| formula | symmetry | theory | remark | formation energy per atom [eV per atom] |
|---|---|---|---|---|
| Pd3Sn | Fm-3m | RPA@r²SCAN | doubtful: it includes the strain energy of another functional's geometry | -0.55 |